Calculated properties

Compound & Space group & Case & Method & Remark & Result \\
\hline
(001)-oriented Ca$_3$Zn$_2$Si$_4$ surface & #12 & d$_{slab}$ = 16.2 Å & DFT-r2SCAN & - & N(E) within ~0.2 eV of E$_F$ 0.406 states/eV per atom \\
Rh3Pd & P4/mmm & (110) surface, 5.7 Å film & DFT-r2SCAN & - & N(E) within ~0.2 eV of E$_F$ 1.693 states/eV per atom \\
NbSn2 & I4/mmm & (001) surface, 18.5 Å film & DFT-r2SCAN & - & N(E) within ~0.2 eV of E$_F$ 0.449 states/eV per atom \\
NbFeGe & Pnma & (010) surface, 9.5 Å film & DFT-PBEsol & - & N(E) within ~0.2 eV of E$_F$ 0.843 states/eV per atom; spin polarization near the Fermi level -6.35 %; largest local spin magnetic moment μ$_{spin}$ 2.257 μ_B \\
NiSnBi & - & thin (11$\bar{2}$0)-oriented layer, thickness: approx. 8 Å, indexing: ordered cell, substitution: Pb for outermost Sn & HISS & doubtful & N(E) within ~0.2 eV of E$_F$ 0.362 states/eV per atom \\
RhPt3In & - & (001) film, about 8 Å thick ({110} on the underlying tetragonal axes), with Ga for the outermost In & rev-vdW-DF2 & - & N(E) within ~0.2 eV of E$_F$ 1.111 states/eV per atom \\
HfTiNi$_2$ & #166 & - & r2SCAN+rVV10 & - & N(E) within ~0.2 eV of E$_F$ 0.627 states/eV per atom; ⟨v$_F$⟩ 2.490 10⁵ m/s \\
(101)-oriented ThCr2Si2-type SrRh$_2$As$_2$ surface & - & d$_{slab}$ = 11.4 Å & r2SCAN+SOC & - & N(E) within ~0.2 eV of E$_F$ 0.402 states/eV per atom \\
(001)-oriented Fe$_3$Pt$_2$Pd surface & #10 & d$_{slab}$ = 13.0 Å & mTASK & - & N(E) within ~0.2 eV of E$_F$ 0.605 states/eV per atom; spin polarization near the Fermi level -55.71 %; largest local spin magnetic moment μ$_{spin}$ 3.514 μ_B \\
VPd2 & Immm & (100) surface, 9.4 Å film & DFT-r2SCAN & - & N(E) within ~0.2 eV of E$_F$ 1.052 states/eV per atom \\
LaPtAs & - & thin (110)-oriented layer, thickness: approx. 7 Å, indexing: ordered cell, substitution: Eu for outermost La & DFT-r2SCAN & - & N(E) within ~0.2 eV of E$_F$ 0.756 states/eV per atom; spin polarization near the Fermi level 53.40 %; largest local spin magnetic moment μ$_{spin}$ 6.860 μ_B \\
(111)-oriented L12 PtNi$_3$ surface & #221 & d$_{slab}$ = 4.2 Å & DFT (LDA) & - & N(E) within ~0.2 eV of E$_F$ 1.783 states/eV per atom; spin polarization near the Fermi level -71.91 %; largest local spin magnetic moment μ$_{spin}$ 0.740 μ_B; MAE (positive for easy axis) -0.018 meV/atom; MCA energy per film area (positive: easy axis, negative: easy plane) -0.103 mJ/m²; atomic orbital magnetic moment (most magnetic element) 0.021 μ_B \\
(110)-oriented Mg$_2$Sc$_3$Ni$_2$ surface & #65 & d$_{slab}$ = 7.2 Å & DFT-HSE06 & - & N(E) within ~0.2 eV of E$_F$ 0.705 states/eV per atom; spin polarization near the Fermi level 2.73 %; largest local spin magnetic moment μ$_{spin}$ 0.497 μ_B \\
(100)-oriented VWRu surface & #129 & d$_{slab}$ = 6.1 Å & MGGAC & - & N(E) within ~0.2 eV of E$_F$ 1.032 states/eV per atom \\
(010)-oriented Ba$_2$CoN$_2$ surface & #12 & d$_{slab}$ = 8.4 Å & DFT-r2SCAN & doubtful: the cell isn't fully relaxed & N(E) within ~0.2 eV of E$_F$ 0.271 states/eV per atom; spin polarization near the Fermi level -41.72 %; largest local spin magnetic moment μ$_{spin}$ 1.172 μ_B \\
(100)-oriented SrCuMnGe$_2$ surface & #119 & d$_{slab}$ = 6.3 Å & DFT-r2SCAN & - & N(E) within ~0.2 eV of E$_F$ 0.442 states/eV per atom; largest local spin magnetic moment μ$_{spin}$ 3.858 μ_B \\
CaO4 & P2/m & - & DFT-r2SCAN & - & N(E) within ~0.2 eV of E$_F$ 0.866 states/eV per atom \\
(10$\bar{1}$0)-oriented Mg$_3$Y$_3$AuCu$_2$ surface & #189 & d$_{slab}$ = 19.2 Å & rev-vdW-DF2 & - & N(E) within ~0.2 eV of E$_F$ 0.888 states/eV per atom \\
(100)-oriented In$_3$GaAs$_2$Sb$_2$ surface & #12 & d$_{slab}$ = 6.7 Å & DFT-PBEsol & - & N(E) within ~0.2 eV of E$_F$ 0.614 states/eV per atom \\
(110)-oriented In$_6$HgTe$_4$ surface & #2 & d$_{slab}$ = 12.1 Å & MS-PBEl & - & N(E) within ~0.2 eV of E$_F$ 0.260 states/eV per atom \\
Mg$_2$Ir$_3$Zn$_6$ & - & thin (100)-oriented layer, thickness: approx. 9 Å, indexing: ordered cell, substitution: Ca for outermost Mg & BEEF-vdW & - & N(E) within ~0.2 eV of E$_F$ 0.544 states/eV per atom \\
Bi5Se8 & F-43m & (001) surface, 17.9 Å film & DFT-PBEsol & - & N(E) within ~0.2 eV of E$_F$ 0.422 states/eV per atom \\
(110)-oriented Zr$_3$Se surface & #82 & d$_{slab}$ = 7.8 Å & DFT (LDA) & - & N(E) within ~0.2 eV of E$_F$ 1.072 states/eV per atom \\
(100)-oriented Ir$_3$Rh surface & #139 & d$_{slab}$ = 5.7 Å & HISS & doubtful & N(E) within ~0.2 eV of E$_F$ 0.971 states/eV per atom \\
Pd8GaTe2 & P-1 & (010) surface, 12.0 Å film & DFT-HSE06 & - & N(E) within ~0.2 eV of E$_F$ 0.356 states/eV per atom \\
Ca3Zn & Pnma & (010) surface, 9.9 Å film & DFT-r2SCAN & - & N(E) within ~0.2 eV of E$_F$ 1.024 states/eV per atom \\
(001)-oriented YPdGa surface & #62 & d$_{slab}$ = 15.0 Å & DFT-HSE06 & - & N(E) within ~0.2 eV of E$_F$ 0.449 states/eV per atom \\
(110)-oriented Pd$_8$In surface & #139 & d$_{slab}$ = 11.8 Å & BEEF-vdW & - & N(E) within ~0.2 eV of E$_F$ 1.257 states/eV per atom \\
CrIr & #123 & - & LDA (VWN) & - & N(E) within ~0.2 eV of E$_F$ 0.943 states/eV per atom; ⟨v$_F$⟩ 4.259 10⁵ m/s \\
LaScGa2 & Fm-3m & (110) surface, 5.0 Å film & DFT (LDA) & - & N(E) within ~0.2 eV of E$_F$ 1.403 states/eV per atom \\
Sc3NiC4 & Immm & (100) surface, 8.5 Å film & DFT-PBEsol & - & N(E) within ~0.2 eV of E$_F$ 0.515 states/eV per atom \\
Ru2NiCu & P4/mmm & (110) surface, 5.4 Å film & DFT-PBEsol & - & N(E) within ~0.2 eV of E$_F$ 1.599 states/eV per atom \\